compound  system  method  substitution energy [eV]
kesterite-type CZGeS  substitutional W on the Zn site, on 1 of 4 sublattice sites  MACE-MPA-0+D3(BJ) (machine-learned potential)  2.99